crystal & symmetry & functional & formation enthalpy [eV per atom] \\
\hline
Ag2CdO4 & I41/a & LDA & -0.54 \\